| formula | system | method | remark | result |
|---|---|---|---|---|
| InGaZnO4 quenched into the amorphous state at 270 K ps⁻¹ | Ga atom (bonded to 5 O at 1.86 to 2.18 Å), sample 5, generated by quenching, no defect introduced | r²SCAN with semicore states | such values missed their lab check; a learned potential made the glass | quadrupole coupling C_Q of ⁷¹Ga 26.0 MHz |
| amorphous In-Ga-Zn oxide (In:Ga:Zn = 3:1:2) | Ga atom (bonded to 5 O; 2.40 Å from the defect) at an O vacancy (charge +2; the missing O was bonded to 2 In and 1 Ga; nearest metals Ga at 2.4 Å, In at 2.6 Å, Ga at 3.2 Å, In at 3.3 Å and Zn at 3.4 Å) | HSE06 on r²SCAN geometries | such values missed their lab check; a learned potential made the glass | quadrupole coupling C_Q of ⁷¹Ga -15.2 MHz |
| a-In–Ga–Zn–O with cation ratio In:Ga:Zn = 1:3:6 | Ga atom (with a share of the trapped electrons; neighbours O at 1.82, 1.85 and 1.91 Å; nearest metal Zn at 2.59 Å; 1.65 Å from the defect) at an O vacancy (charge 0; the missing O was bonded to 2 Ga and 2 Zn; nearest metals Ga at 1.4 Å, Ga at 1.6 Å, Zn at 2.1 Å, Zn at 2.5 Å and Zn at 3.3 Å) | DFT-r2SCAN | such values missed their lab check; a learned potential made the glass | quadrupole coupling C_Q of ⁷¹Ga 15.4 MHz; field-gradient asymmetry η 0.12 |
| amorphous Ga2O3 | Ga atom (bonded to 4 O; to 5 O without the defect; 2.44 Å from the defect) at an O vacancy (charge +2; the missing O was bonded to 4 Ga; nearest metals Ga at 1.9 Å, Ga at 2.1 Å, Ga at 2.4 Å, Ga at 2.6 Å and Ga at 3.1 Å) | LAK on r²SCAN geometries | such values missed their lab check; a learned potential made the glass | quadrupole coupling C_Q of ⁷¹Ga 14.1 MHz |